Relaxed structures from a DFT study of Nb on Co's site in Co (Fm-3m)

They can include metastable forms and reference structures, such as a clean host or a free molecule. Learned potentials proposed many of the starting structures, and made any amorphous part.

A periodic cell (Co107Nb, net moment 179.5 μB), relaxed in RPBE:
108
Lattice="0 -10.6665 0 -10.6665 0 0 0 0 -10.6665" pbc="T T T"
Co -5.337 -10.663 -8.895
Co -7.138 -8.889 -8.895
Co -3.536 -8.889 -8.895
Nb -0.004 -8.888 -8.895
Co -8.838 -7.057 -8.895
Co -5.337 -7.115 -8.894
Co -1.836 -7.057 -8.894
Co -0.004 -5.356 -8.894
Co -7.101 -5.32 -8.894
Co -3.573 -5.32 -8.894
Co -8.897 -3.556 -8.894
Co -5.337 -3.556 -8.895
Co -1.778 -3.556 -8.894
Co -7.101 -1.792 -8.894
Co -3.573 -1.792 -8.895
Co -0.004 -1.755 -8.895
Co -8.838 -0.055 -8.895
Co -1.836 -0.054 -8.895
Co -8.838 -8.889 -7.062
Co -5.337 -8.889 -7.121
Co -1.836 -8.889 -7.063
Co -7.109 -7.105 -7.11
Co -3.566 -7.105 -7.11
Co -0.004 -7.057 -7.062
Co -8.886 -5.327 -7.11
Co -5.337 -5.329 -7.114
Co -1.788 -5.327 -7.11
Co -7.111 -3.556 -7.114
Co -3.564 -3.556 -7.114
Co -0.004 -3.556 -7.121
Co -8.886 -1.784 -7.11
Co -5.337 -1.782 -7.114
Co -1.788 -1.784 -7.11
Co -0.004 -0.055 -7.062
Co -7.109 -0.007 -7.11
Co -3.566 -0.007 -7.11
Co -0.004 -8.889 -5.362
Co -7.101 -8.889 -5.325
Co -3.573 -8.889 -5.325
Co -8.886 -7.104 -5.333
Co -5.337 -7.108 -5.335
Co -1.788 -7.105 -5.333
Co -7.111 -5.33 -5.335
Co -3.563 -5.33 -5.335
Co -0.004 -5.32 -5.325
Co -8.889 -3.556 -5.335
Co -5.337 -3.556 -5.337
Co -1.785 -3.556 -5.335
Co -7.111 -1.782 -5.335
Co -3.563 -1.782 -5.335
Co -0.004 -1.792 -5.325
Co -8.886 -0.007 -5.333
Co -5.337 -0.003 -5.335
Co -1.788 -0.007 -5.333
Co -0.004 -10.663 -3.561
Co -8.897 -8.889 -3.561
Co -5.337 -8.889 -3.561
Co -1.778 -8.889 -3.561
Co -7.111 -7.108 -3.561
Co -3.564 -7.108 -3.561
Co -0.004 -7.115 -3.561
Co -8.89 -5.329 -3.561
Co -5.337 -5.332 -3.561
Co -1.785 -5.329 -3.561
Co -7.113 -3.556 -3.561
Co -3.561 -3.556 -3.561
Co -0.004 -3.556 -3.561
Co -8.89 -1.782 -3.561
Co -5.337 -1.78 -3.561
Co -1.785 -1.782 -3.561
Co -7.111 -0.003 -3.561
Co -3.564 -0.003 -3.561
Co -7.101 -8.889 -1.797
Co -3.573 -8.889 -1.797
Co -0.004 -8.889 -1.76
Co -8.886 -7.105 -1.79
Co -5.337 -7.108 -1.788
Co -1.788 -7.105 -1.79
Co -7.111 -5.33 -1.787
Co -3.563 -5.33 -1.787
Co -0.004 -5.32 -1.797
Co -8.889 -3.556 -1.788
Co -5.337 -3.556 -1.785
Co -1.785 -3.556 -1.788
Co -7.111 -1.782 -1.787
Co -3.563 -1.782 -1.787
Co -0.004 -1.792 -1.797
Co -8.886 -0.007 -1.79
Co -5.337 -0.003 -1.788
Co -1.788 -0.007 -1.79
Co -8.838 -8.889 -0.06
Co -1.836 -8.889 -0.06
Co -0.004 -7.057 -0.06
Co -0.004 -0.054 -0.06
Co -5.337 -8.889 -0.002
Co -7.109 -7.105 -0.012
Co -3.566 -7.105 -0.012
Co -8.886 -5.327 -0.012
Co -5.337 -5.329 -0.009
Co -1.788 -5.327 -0.012
Co -7.111 -3.556 -0.009
Co -3.564 -3.556 -0.009
Co -0.004 -3.556 -0.002
Co -8.886 -1.784 -0.012
Co -5.337 -1.782 -0.009
Co -1.788 -1.784 -0.013
Co -7.109 -0.007 -0.012
Co -3.566 -0.007 -0.012

A periodic cell (Co107Nb, net moment 178.6 μB), relaxed in RPBE:
108
Lattice="0 -10.6665 0 -10.6665 0 0 0 0 -10.6665" pbc="T T T"
Co -5.333 -8.889 -10.662
Co 0 -3.555 -10.662
Co -5.333 -10.662 -8.889
Co -7.136 -8.889 -8.889
Co -3.53 -8.889 -8.889
Nb 0 -8.889 -8.889
Co -8.834 -7.056 -8.889
Co -5.333 -7.115 -8.889
Co -1.833 -7.056 -8.889
Co 0 -5.358 -8.889
Co -7.097 -5.319 -8.889
Co -3.569 -5.319 -8.889
Co -8.893 -3.555 -8.889
Co -5.333 -3.555 -8.889
Co -1.774 -3.555 -8.889
Co -7.097 -1.792 -8.889
Co -3.569 -1.792 -8.889
Co 0 -1.753 -8.889
Co -8.834 -0.055 -8.889
Co -1.833 -0.055 -8.889
Co -8.834 -8.889 -7.056
Co -5.333 -8.889 -7.115
Co -1.833 -8.889 -7.056
Co -7.105 -7.104 -7.104
Co -3.561 -7.104 -7.104
Co 0 -7.056 -7.056
Co -8.882 -5.327 -7.104
Co -5.333 -5.329 -7.108
Co -1.785 -5.327 -7.104
Co -7.106 -3.555 -7.108
Co -3.56 -3.555 -7.108
Co 0 -3.555 -7.115
Co -8.882 -1.784 -7.104
Co -5.333 -1.782 -7.108
Co -1.785 -1.784 -7.104
Co 0 -0.055 -7.056
Co -7.105 -0.007 -7.104
Co -3.561 -0.007 -7.104
Co 0 -8.889 -5.358
Co -7.097 -8.889 -5.319
Co -3.569 -8.889 -5.319
Co -8.882 -7.104 -5.327
Co -5.333 -7.108 -5.329
Co -1.785 -7.104 -5.327
Co -7.107 -5.329 -5.329
Co -3.56 -5.329 -5.329
Co 0 -5.319 -5.319
Co -8.886 -3.555 -5.329
Co -5.333 -3.555 -5.331
Co -1.781 -3.555 -5.329
Co -7.107 -1.782 -5.329
Co -3.56 -1.782 -5.329
Co 0 -1.792 -5.319
Co -8.882 -0.007 -5.327
Co -5.333 -0.003 -5.329
Co -1.785 -0.007 -5.327
Co 0 -10.662 -3.555
Co -8.893 -8.889 -3.555
Co -5.333 -8.889 -3.555
Co -1.774 -8.889 -3.555
Co -7.106 -7.108 -3.555
Co -3.56 -7.108 -3.555
Co 0 -7.115 -3.555
Co -8.886 -5.329 -3.555
Co -5.333 -5.331 -3.555
Co -1.781 -5.329 -3.555
Co -7.109 -3.555 -3.555
Co -3.557 -3.555 -3.555
Co 0 -3.555 -3.555
Co -8.886 -1.782 -3.555
Co -5.333 -1.78 -3.555
Co -1.781 -1.782 -3.555
Co -7.106 -0.003 -3.555
Co -3.56 -0.003 -3.555
Co -7.097 -8.889 -1.792
Co -3.569 -8.889 -1.792
Co 0 -8.889 -1.753
Co -8.882 -7.104 -1.784
Co -5.333 -7.108 -1.782
Co -1.785 -7.104 -1.784
Co -7.107 -5.329 -1.782
Co -3.56 -5.329 -1.782
Co 0 -5.319 -1.792
Co -8.886 -3.555 -1.782
Co -5.333 -3.555 -1.78
Co -1.781 -3.555 -1.782
Co -7.107 -1.782 -1.782
Co -3.56 -1.782 -1.782
Co 0 -1.792 -1.792
Co -8.882 -0.007 -1.784
Co -5.333 -0.003 -1.782
Co -1.785 -0.007 -1.784
Co -8.834 -8.889 -0.055
Co -1.833 -8.889 -0.055
Co 0 -7.056 -0.055
Co 0 -0.055 -0.055
Co -7.105 -7.104 -0.007
Co -3.561 -7.104 -0.007
Co -8.882 -5.327 -0.007
Co -5.333 -5.329 -0.003
Co -1.785 -5.327 -0.007
Co -7.106 -3.555 -0.003
Co -3.56 -3.555 -0.003
Co -8.882 -1.784 -0.007
Co -5.333 -1.782 -0.003
Co -1.785 -1.784 -0.007
Co -7.105 -0.007 -0.007
Co -3.561 -0.007 -0.007

A periodic cell (Co107Nb, net moment 168.4 μB), relaxed in PBEsol:
108
Lattice="0 -10.3999 0 -10.3999 0 0 0 0 -10.3999" pbc="T T T"
Co -5.2 -8.667 -10.397
Co 0 -3.467 -10.397
Co -5.2 -10.397 -8.667
Co -6.955 -8.667 -8.667
Co -3.445 -8.667 -8.667
Nb 0 -8.667 -8.667
Co -8.613 -6.88 -8.667
Co -5.2 -6.936 -8.667
Co -1.787 -6.88 -8.667
Co -6.92 -5.187 -8.667
Co -3.48 -5.187 -8.667
Co 0 -5.222 -8.667
Co -8.67 -3.467 -8.667
Co -5.2 -3.467 -8.667
Co -1.73 -3.467 -8.667
Co -6.92 -1.747 -8.667
Co -3.48 -1.747 -8.667
Co 0 -1.711 -8.667
Co -8.613 -0.054 -8.667
Co -1.787 -0.054 -8.667
Co -8.613 -8.667 -6.88
Co -5.2 -8.667 -6.936
Co -1.787 -8.667 -6.88
Co -6.926 -6.927 -6.927
Co -3.474 -6.927 -6.927
Co 0 -6.88 -6.88
Co -8.66 -5.193 -6.927
Co -5.2 -5.196 -6.931
Co -1.74 -5.193 -6.927
Co -6.929 -3.467 -6.931
Co -3.471 -3.467 -6.931
Co 0 -3.467 -6.936
Co -8.66 -1.74 -6.927
Co -5.2 -1.737 -6.931
Co -1.74 -1.74 -6.927
Co 0 -0.054 -6.88
Co -6.926 -0.007 -6.927
Co -3.474 -0.007 -6.927
Co -6.92 -8.667 -5.187
Co -3.48 -8.667 -5.187
Co 0 -8.667 -5.222
Co -8.66 -6.927 -5.193
Co -5.2 -6.931 -5.196
Co -1.74 -6.927 -5.193
Co -6.93 -5.196 -5.196
Co -3.47 -5.196 -5.196
Co 0 -5.187 -5.187
Co -8.664 -3.467 -5.196
Co -5.2 -3.467 -5.198
Co -1.736 -3.467 -5.196
Co -6.93 -1.737 -5.196
Co -3.47 -1.737 -5.196
Co 0 -1.747 -5.187
Co -8.66 -0.007 -5.193
Co -5.2 -0.003 -5.196
Co -1.74 -0.007 -5.193
Co 0 -10.397 -3.467
Co -8.67 -8.667 -3.467
Co -5.2 -8.667 -3.467
Co -1.73 -8.667 -3.467
Co -6.929 -6.931 -3.467
Co -3.471 -6.931 -3.467
Co 0 -6.936 -3.467
Co -8.664 -5.196 -3.467
Co -5.2 -5.198 -3.467
Co -1.736 -5.196 -3.467
Co -6.932 -3.467 -3.467
Co -3.468 -3.467 -3.467
Co 0 -3.467 -3.467
Co -8.664 -1.737 -3.467
Co -5.2 -1.735 -3.467
Co -1.736 -1.737 -3.467
Co -6.929 -0.003 -3.467
Co -3.471 -0.003 -3.467
Co -6.92 -8.667 -1.747
Co -3.48 -8.667 -1.747
Co 0 -8.667 -1.711
Co -8.66 -6.927 -1.74
Co -5.2 -6.931 -1.737
Co -1.74 -6.927 -1.74
Co -6.93 -5.196 -1.737
Co -3.47 -5.196 -1.737
Co 0 -5.187 -1.747
Co -8.664 -3.467 -1.737
Co -5.2 -3.467 -1.735
Co -1.736 -3.467 -1.737
Co -6.93 -1.737 -1.737
Co -3.47 -1.737 -1.737
Co 0 -1.747 -1.747
Co -8.66 -0.007 -1.74
Co -5.2 -0.003 -1.737
Co -1.74 -0.007 -1.74
Co -8.613 -8.667 -0.054
Co -1.787 -8.667 -0.054
Co 0 -6.88 -0.054
Co 0 -0.054 -0.054
Co -6.926 -6.927 -0.007
Co -3.474 -6.927 -0.007
Co -8.66 -5.193 -0.007
Co -5.2 -5.196 -0.003
Co -1.74 -5.193 -0.007
Co -6.929 -3.467 -0.003
Co -3.471 -3.467 -0.003
Co -8.66 -1.74 -0.007
Co -5.2 -1.737 -0.003
Co -1.74 -1.74 -0.007
Co -6.926 -0.007 -0.007
Co -3.474 -0.007 -0.007
